When ScIn(AsO₄)₂ (No. 119) is calculated with DFT-r2SCAN, the vib. free energy (50 K) is 75 meV/atom, the vib. free energy (100 K) is 73 meV/atom, the vib. free energy (200 K) is 65 meV/atom, the vib. free energy (298 K) is 50 meV/atom, the vib. free energy (600 K) is -32 meV/atom and the vib. free energy (1000 K) is -195 meV/atom.

We ran r2SCAN+rVV10 on SnSeS (No. 186) and found that its vib. free energy (50 K) is 31 meV/atom, its vib. free energy (100 K) is 27 meV/atom, its vib. free energy (200 K) is 7 meV/atom, its vib. free energy (298 K) is -23 meV/atom, its vib. free energy (600 K) is -159 meV/atom and its vib. free energy (1000 K) is -398 meV/atom.